Computed values

| Crystal | Case | Theory | Remark | Result |
|---|---|---|---|---|
| SiH<sub>2</sub>Cl<sub>2</sub>* → SiH<sub>2</sub>Cl* + Cl* on I-precovered, Si-terminated Mo<sub>3</sub>Si(110) (5.9 I/nm²) | 1.35 nm² cell | RPBE//rev-vdW-DF2 | the saddle has no imaginary mode on a rigid slab; the layer rearranges into a higher form than its reference, and a lower one may exist; DFT didn't follow the whole path | reverse E<sub>a</sub> relative to isolated adsorbed products 0.56 eV |
| N<sub>2</sub>* dissociation to 2 N* on NH/Ir(111) at a coverage of 7.8 NH/nm² | 1.03 nm² cell | optB88-vdW//rev-vdW-DF2 | the same calculation in rev-vdW-DF2 missed its lab check on clean surfaces' barriers; the layer has a lower arrangement that the search missed; the layer rearranges into a higher form than its reference, and a lower one may exist | reverse E<sub>a</sub> relative to isolated adsorbed products 1.85 eV; transition-state level on the energy profile, with the gas-phase reactant as zero 3.22 eV; transition-state destabilization relative to the clean surface, both energies referenced to the gas (positive = less stable) 1.28 eV |
| dissociation of adsorbed CHCCHCC into adsorbed CHCC and CHC on mixed Al/Ir-terminated IrAl(110) precovered with 15.6 aluminum atoms per nm² | 1.02 nm² cell | rev-vdW-DF2 | this method missed its lab check on clean surfaces' barriers; the surface itself rearranges; the barrier may be too high, as the path starts above the reactants' lowest state; the products may have a lower form, or attract | reverse E<sub>a</sub> relative to isolated adsorbed products 0.61 eV |
| decomposition of N<sub>2</sub>O* to NO* + N* over Mo(110) in the presence of coadsorbed cyclopentadienyl (Cp) at 2.3 nm⁻² | 1.75 nm² cell | rev-vdW-DF2 | this method missed its lab check on clean surfaces' barriers | reverse E<sub>a</sub> relative to isolated adsorbed products 2.41 eV; transition-state level on the energy profile, with the gas-phase reactant as zero -2.82 eV |
| AlH(CH<sub>3</sub>)<sub>2</sub>* → Al(CH<sub>3</sub>)<sub>2</sub>* + H* on O-precovered, Al-terminated RuAl(100) (16.7 O/nm²) | 1.07 nm² cell | optB88-vdW//rev-vdW-DF2 | the same calculation in rev-vdW-DF2 missed its lab check on clean surfaces' barriers; the surface itself rearranges; the layer rearranges into a lower form than its reference; an adsorbed state may be short-lived; the layer has a lower arrangement that the search missed; only an estimate, as no saddle converged | reverse E<sub>a</sub> relative to isolated adsorbed products 1.78 eV |
| reaction of adsorbed SiH<sub>4</sub> with adsorbed chlorine to form adsorbed SiH<sub>3</sub> and adsorbed HCl on Ni/Si-terminated NiSi(111) carrying 6.9 preadsorbed Cl atoms per nm² | 1.16 nm² cell | r2SCAN+rVV10//rev-vdW-DF2 | the same calculation in rev-vdW-DF2 missed its lab check on clean surfaces' barriers; the surface itself rearranges; DFT didn't follow the whole path | reverse E<sub>a</sub> relative to isolated adsorbed products 1.22 eV |
| the reaction HCOOH* → CHOH* + O* on Ru(0001) precovered with 4.9 C2H5 per nm² | 1.02 nm² cell | rev-vdW-DF2 | this method missed its lab check on clean surfaces' barriers; the layer rearranges into a higher form than its reference, and a lower one may exist; an adsorbed state may be short-lived; the layer has a lower arrangement that the search missed; the barrier may be too high, as the path starts above the reactants' lowest state; the search may have missed a lower arrangement of the layer | reverse E<sub>a</sub> relative to isolated adsorbed products 1.49 eV |
| SiH<sub>3</sub>Cl(ads) → SiH<sub>2</sub>Cl(ads) + H(ads) on C54 TiSi<sub>2</sub>(111) (Si termination, C<sub>6</sub>H<sub>6</sub> precoverage 1.7 nm⁻²) | 1.82 nm² cell | RPBE//rev-vdW-DF2 | - | reverse E<sub>a</sub> relative to isolated adsorbed products 0.63 eV; transition-state level on the energy profile, with the gas-phase reactant as zero 0.37 eV |
| Si<sub>2</sub>H<sub>6</sub>_ads + Br_ads → SiH<sub>3</sub>SiH<sub>2</sub>_ads + HBr_ads on the Si-terminated tetragonal MoSi<sub>2</sub>(112) surface pre-covered by 6.5 bromine atoms per square nanometre | 1.24 nm² cell | r2SCAN+rVV10//rev-vdW-DF2 | the same calculation in rev-vdW-DF2 missed its lab check on clean surfaces' barriers; the surface itself rearranges; the layer rearranges into a higher form than its reference, and a lower one may exist; the layer has a lower arrangement that the search missed; the barrier may be too high, as the path starts above the reactants' lowest state | reverse E<sub>a</sub> relative to isolated adsorbed products 1.14 eV |
| the reaction Si2H6* → SiH3SiH2* + H* on Si-terminated NbSi2(10-12) precovered with 3.9 N(CH3)2 per nm² | 1.53 nm² cell | rev-vdW-DF2 | this method missed its lab check on clean surfaces' barriers; the surface itself rearranges; the layer rearranges into a higher form than its reference, and a lower one may exist; an adsorbed state may be short-lived | reverse E<sub>a</sub> relative to isolated adsorbed products 1.00 eV |
| dissociation of adsorbed Ni(CH<sub>2</sub>CHCH<sub>2</sub>)<sub>2</sub> into adsorbed Ni(CH<sub>2</sub>CHCH<sub>2</sub>)(CH<sub>2</sub>CCH<sub>2</sub>) and adsorbed H on Ni-terminated δ-Ni<sub>2</sub>Si(100), axes ordered b < a < c, at a SiCl precoverage of 8.6 nm⁻² | 1.05 nm² cell | RPBE//rev-vdW-DF2 | the surface itself rearranges; the layer rearranges into a lower form than its reference; an adsorbed state may be short-lived; the layer has a lower arrangement that the search missed; the layer rearranges into a higher form than its reference, and a lower one may exist; the barrier may be too low, as DFT didn't follow the whole path | reverse E<sub>a</sub> relative to isolated adsorbed products 4.08 eV |
| the reaction CoCl2* + Si* → CoCl* + SiCl* on Co/Si-terminated CoSi(100) precovered with 13.7 Si per nm² | 1.17 nm² cell | rev-vdW-DF2 | this method missed its lab check on clean surfaces' barriers; the surface itself rearranges; the layer rearranges into a higher form than its reference, and a lower one may exist; the barrier may be too high, as the path starts above the reactants' lowest state; a lower path, on which other bonds change too, may exist; the path may rise further; the barrier may be too low, as DFT didn't follow the whole path; only an estimate, as no saddle converged | reverse E<sub>a</sub> relative to isolated adsorbed products 2.14 eV |